Calculated properties

monoclinic ZrO2 (P21/c), C on O's site next to Ge on Zr's site, charge +1, spin 1/2, on the O site with 4 Zr at a mean 2.21 Å, about C1 symmetry, nucleus: O with 1 C at 1.41 Å and 3 Zr at 2.15 to 2.43 Å, 1.41 Å from the atom with the most spin | DD-PBE0 on HSE06 geometries (remark: this charge is never the stable one) | Fermi contact hyperfine coupling a_iso of ¹⁷O -13.6 MHz | A_dip(¹⁷O) (A∥ = A_iso + 2A_dip) -21.9 MHz | C_Q(¹⁷O) -7.24 MHz | Voronoi atomic spin population ρ 0.124 electrons
NH₃ on O-precovered Ru(0001) (13.8 O/nm²), in-plane cell area 1.02 nm² | rev-vdW-DF2 | shortest adsorbate-to-substrate N–Ru bond distance 2.21 Å | longest intra-adsorbate N-H bond length 1.03 Å
clean (001)-oriented monoclinic HfO₂ surface, Cl atom (bonded to 2 Hf of the surface; Cl-surface Hf 2.54 to 2.76 Å) of reacted Si2Cl6 (split into Cl4Si2 (on O) and 2 × Cl (on Hf)), adsorbed at an areal density of 0.95/nm² | r2SCAN on r2SCAN+rVV10 geometries (remark: the surface is metastable, as it has a lower form; other products may be lower) | net Bader charge of the chlorine atom in the ground state -0.67 e | final-state Bader charge of Cl, including the core-hole charge 0.02 e | extra electrons in the adsorbate's Bader volumes with the core hole relative to the ground state (overestimate of charge transfer) 0.22
2H-aluminium nitride, O-for-N substitution neighboring a Sc-for-Al substitution, in the q = -1 charge state | r²SCAN (remark: such values missed their lab check) | N 1s E_B(defective) − E_B(pristine) in the initial-state picture for an atom 2.5 Å from the defect centre -1.02 eV | average change in nitrogen 1s binding energy from its perfect-crystal value for 2 atoms 2.9 Å from the defect center (initial-state approximation) -0.69 eV | average change in nitrogen 1s binding energy from its perfect-crystal value for 2 atoms 3.1 Å from the defect center (initial-state approximation) -0.92 eV | N 1s E_B(defective) − E_B(pristine) in the initial-state picture for an atom 3.4 Å from the defect centre -0.59 eV | average change in nitrogen 1s binding energy from its perfect-crystal value for 2 atoms 3.5 Å from the defect center (initial-state approximation) -0.23 eV | N 1s E_B(defective) − E_B(pristine) in the initial-state picture for an atom 4.5 Å from the defect centre -0.60 eV
amorphous oxide with a metal composition of In:Ga:Zn = 5:1:6, In atom (neighbours O at 2.03, 2.03 and 2.10 Å; H at 1.73 Å; nearest metal Zn at 3.25 Å; 1.73 Å from the defect) at an O vacancy holding one H (charge +1; as H on metal; the missing O was bonded to 2 In and 2 Zn; nearest metals Zn at 2.0 Å, In at 2.1 Å, In at 2.1 Å, Ga at 3.7 Å and Ga at 3.7 Å) | r2SCAN ΔSCF (remark: not checked against measurements; a learned potential made the glass; includes a lasting rearrangement of the glass; without the cell's charged background, about 0.2 eV higher per unit of positive charge) | In 3d core-level binding energy shift relative to the In average in the defect-free film -0.01 eV
amorphous oxide of Ga and Zn in the atomic ratio 1:1, O atom (bonded to 3 Ga and 1 Zn; 3.72 Å from the defect) at an O vacancy holding two H (charge +2; as one H on metal and a hydroxyl; the missing O was bonded to 2 Ga and 1 Zn; nearest metals Ga at 1.7 Å, Ga at 1.9 Å, Zn at 2.3 Å, Zn at 2.7 Å and Ga at 3.4 Å) | r²SCAN (remark: not checked against measurements; a learned potential made the glass; without the cell's charged background, about 0.2 eV higher per unit of positive charge; with the core hole its sign may differ) | initial-state O 1s core-level binding energy shift relative to the O average in the defect-free film 0.57 eV | change in the atom's initial-state O 1s binding energy on introducing the defect 0.54 eV
rhombohedral lithium metaniobate (R3c, No. 161), Sn-for-Nb substitution | HSE06 (remark: a charge may not be stable; the host's gap is unsure; not checked against measurements) | ε(2+/1+) − E_v 1.22 eV | E_c − ε(2+/1+) 3.91 eV
low-cristobalite SiO₂(101) carrying 4.9 single (Q³) SiOH groups per 100 Å², reaction O-SiH2I* + O → O-SiHI* + OH (hydrogen abstraction by a radical; following O-H* + SiH2I2 → O-SiH2I* + HI; the grafted Si is bonded to one O of the surface), in-plane supercell area of 1.63 nm² | r2SCAN+rVV10 | ZPE contribution to ΔE_rxn (separated products relative to separated reactants) -0.03 eV
reaction Cu(dmap)2* + H* → Cu(dmap)* + Hdmap* on Al/Cu-terminated θ-CuAl2(101), Hdmap: 1-dimethylamino-2-propanol, dmap: 1-dimethylamino-2-propoxide | rev-vdW-DF2 (remark: this method missed its lab check; a bond is so stretched that an adsorbate may be little more than its pieces; the barrier may be far too high, as the path may not begin at the reactant's lowest pose; only an estimate, as no saddle converged) | barrier height from the separately adsorbed reactants 0.75 eV
the aqueous cleavage of the Zn-O bond of Zn(OH)(H2O)2-OGa(OH)2(H2O) (a cluster model of an oxide of In, Ga, Zn or Sn, such as IGZO or ITO) by HF2⁻, 3 further explicit waters, etchant at 1 mol/L, a path on which the metal first binds the new group | ωB97M-V/SMD//B3LYP-D4 (remark: this method missed its lab check; another path, with a much lower barrier, may be taken instead; rough, as its top isn't a saddle; the metal has fewer neighbors than in many solids, so may react far more easily than its film; the metal may hold too few waters; ωB97M-V's barriers on metals are below measured ones; forms with a further bridge, which can be much lower, were left out) | ΔG‡(25 °C, largest rise from reactants or any earlier minimum) 24.4 kJ mol⁻¹ | log10 of the reaction rate per bond in 1/s from the Eyring equation at 25 °C with 1 M etchant 8.5
one Cs atom on free-standing monolayer GaS with one S vacancy in the upper face | rev-vdW-DF2 on r2SCAN+rVV10 geometries (remark: the same calculation in r2SCAN+rVV10 missed its lab check) | −ΔE_ads at the most stable site, relative to the free atom 2.28 eV | relative energy of the permeation transition state (reference: isolated atom) 2.43 eV | energy at the most stable site relative to an adatom on the pristine sheet -0.93 eV | transition-state energy for passing through the sheet, relative to an adatom on the pristine sheet 3.78 eV
substitutional Ga on the Si site near the interface of SiO₂ on the polar faces of Al₀.₂₅Ga₀.₇₅N, 1.8 Å on the a-SiO₂ side of interface 1, Al₀.₂₅Ga₀.₇₅N(0001) metal face, site bonded to 4 O atoms | r²SCAN (remark: one site in one model; the same calculation in HSE06 missed its lab check) | energy of the 0/-1 transition level relative to the valence-band edge of Al₀.₂₅Ga₀.₇₅N 0.52 eV
amorphous In-Zn oxide (In:Zn = 2:1), O atom (bonded to 3 In and 1 Zn; 3.27 Å from the defect) at interstitial H (charge -1; as H on metal; nearest metals Zn at 1.6 Å, Zn at 2.2 Å, Zn at 2.7 Å, In at 2.8 Å and Zn at 3.0 Å) | r²SCAN (remark: not checked against measurements; a learned potential made the glass; usually not the lowest form at this charge; includes a lasting rearrangement of the glass; without the cell's charged background, about 0.2 eV higher per unit of positive charge; with the core hole its sign may differ) | initial-state O 1s core-level binding energy shift relative to the O average in the defect-free film 0.04 eV | change in the atom's initial-state O 1s binding energy on introducing the defect 0.08 eV
amorphous oxide of In and Ga in the atomic ratio 1:2, Ga atom (bonded to 4 O at 1.77 to 1.93 Å), undefected host, quenched structure no. 7 | r2SCAN with semicore states (remark: such values missed their lab check; a learned potential made the glass) | NQCC C_Q for Ga-71 -24.1 MHz
the aqueous cleavage of the Si-F bond of Si(OH)3-F by OH⁻, 2 further explicit waters, etchant at 1 mol/L, associative path | DLPNO-CCSD(T)/CBS//B3LYP-D4 plus ωB97M-V/SMD solvation (remark: this method missed its lab check; the change with temperature is unreliable) | log10 of the reaction rate per bond in 1/s from the Eyring equation at 80 °C with 1 M etchant 4.6
defect-free freestanding 1H-WS₂ monolayer with one Si atom on it, where the atom lands | HSE06-D3(BJ) on r2SCAN+rVV10 geometries | total spin magnetic moment 2 μ_B | calculated E_LUMO − E_HOMO at Γ (81 sheet atoms per periodic cell) 1.32 eV
alpha-quartz GeO2 (P3121), Y on Ge's site next to interstitial H, charge 0, C1 symmetry, local vibrational mode: the 2nd highest of 4, a bend or wag of H across its bond to O | r²SCAN | fractional contribution of the defect's hydrogen atom to the kinetic energy of the mode 0.91 | mode kinetic energy fraction on O at 0.98 Å from the defect's H 0.07 | polar angle θ of the displacement relative to c (defect H) 71 degrees
a Ge vacancy near the interface of HfO2/SiO2 on Si0.75Ge0.25(001) strained to Si, 4.5 Å into the Si0.75Ge0.25 from interface 4, the lower (001) face of Si0.75Ge0.25 against SiO2, at a site bonded to 1 Ge + 3 Si | r²SCAN (remark: one site in one model; shallow levels aren't counted; a nearby site is lower; a lower state of another sort isn't counted) | stable defect charge at E_F − E_V = 0, with E_V that of Si₀.₇₅Ge₀.₂₅ 0.00 e | favored charge state under n-type-limit conditions, E_F = E_C of Si₀.₇₅Ge₀.₂₅ -2 e
bond-breaking step RhCl(CO)₂* → Rh(CO)₂* + chlorine adatom on rhodium (211) with a preadsorbed NH density of 7.5 nm⁻², in-plane cell area 1.07 nm² | harmonic transition-state theory on optB88-vdW//rev-vdW-DF2 (remark: the same calculation in rev-vdW-DF2 missed its lab check on clean surfaces' barriers; the layer rearranges into a higher form than its reference, and a lower one may exist; may be too fast, as any rise to the separated fragments isn't counted) | log10(reaction probability per collision from the gas) at 300 °C, site blocking by the layer ignored 0.0
bare Si(111), with adatoms and rest atoms (2×2), surface Si atom (bonded to 2 Si, and to In of the adsorbate; 0.8 Å above the adsorbate-free surface's top heavy atom) beside reacted InMe3 (split into CH3In (on Si) and 2 × CH3 (on Si)), coverage 0.65 per nm² | PBEsol ΔSCF on r2SCAN+rVV10 geometries (remark: its lab check passed, but had no case like this; the real surface's full reconstruction is left out; other products may be lower) | Si 2p3/2 core ionization energy (relative to the vacuum level of the surface with no adsorbate, calibrated using one experimental peak) 103.71 eV | silicon 2p3/2 core-electron binding energy shift (ΔCEBE) from the same level in the substrate -0.51 eV
ordered Hf₀.₅Zr₀.₅O₂ (Pc, No. 7), Al-for-Hf substitution neighboring a N-for-O substitution, polar orthorhombic phase, Hf and Zr in alternate (001) planes, charge -1, spin 1/2, on the O site with 2 Hf and 1 Zr at a mean 2.11 Å, about C1 symmetry, nucleus: O with 2 Zr at 2.04 to 2.14 Å and 1 Hf at 2.13 Å, 2.89 Å from the atom with the most spin | DD-PBE0 on HSE06 geometries (remark: this charge is never the stable one) | Fermi contact hyperfine coupling a_iso of ¹⁷O -7.61 MHz | A_dip(¹⁷O) (A∥ = A_iso + 2A_dip) -3.34 MHz | C_Q(¹⁷O) 1.74 MHz | Voronoi atomic spin population ρ 0.019 electrons
SiIOH* → SiOH* + I* on the Si-terminated Mo₅Si₃(110) surface | harmonic transition-state theory on optB88-vdW//rev-vdW-DF2 (remark: the same calculation in rev-vdW-DF2 missed its lab check on barriers) | log10 of the forward rate coefficient in s⁻¹ at 200 °C 9.3 | log10 of the forward rate coefficient in s⁻¹ at 300 °C 9.9 | log10 of the forward rate coefficient in s⁻¹ at 400 °C 10.3 | 300 °C reverse rate constant per site at unit coverages, log10(k/s⁻¹) 4.8
SiO2 on the polar faces of 4H-SiC, Si atom (bonded to 3 C at 1.83 to 1.88 Å and 1 N at 1.90 Å; bonded to the added N; 1.0 Å into the 4H-SiC from the interface at the Si face (0001) of 4H-SiC) at a C dangling bond (backed by three Si, a C adatom over a second-layer C) with N in place of the C (charge +2; 0.1 Å into the 4H-SiC from the interface at the Si face (0001) of 4H-SiC) in a stack | HSE06 (remark: one small model of the interface) | silicon partial atomic charge (IAO scheme, ground state) 1.20 e
bare rutile SnO₂(110), ordered monolayer of the phosphonic acid C8H19O3P (R-PO(OH)2 → RPO3H* + H*, R = octyl, H* on a surface anion), molecules packed at 4.66 per nm², 2 to a cell | rev-vdW-DF2 (remark: this kind of calculation missed its lab check; sensitive to the slab's thickness; such tilts were far too large; not every molecule is bonded to the surface; a proton has passed between the heads, so the equation gives their average form) | mean polar angle of the tail axes w.r.t. the surface normal 31.5 degrees